DFT results

MoPd4Au (space group Pmmm), 197Au Mössbauer parameters; r2SCAN; electric quadrupole splitting at the gold nucleus 0.26 mm/s; principal EFG component Vzz at the Au site 2.45 ×10²¹ V/m²; EFG asymmetry (Au) 0.10
SmAuSb2 (space group P4/nmm), 197Au Mössbauer parameters; r²SCAN+rVV10; electric quadrupole splitting at the gold nucleus -0.13 mm/s; principal EFG component Vzz at the Au site -1.27 ×10²¹ V/m²; EFG asymmetry (Au) 0.00
Fe4Rh15Ir (space group P4/mmm), 193Ir Mössbauer parameters; r2SCAN; electric quadrupole splitting at the iridium nucleus -0.46 mm/s; principal EFG component Vzz at the Ir site -2.95 ×10²¹ V/m²; EFG asymmetry (Ir) 0.00
Er5Au2Bi (space group I4/mcm), 197Au Mössbauer parameters; r2SCAN; electric quadrupole splitting at the gold nucleus -2.20 mm/s; principal EFG component Vzz at the Au site -19.6 ×10²¹ V/m²; EFG asymmetry (Au) 0.59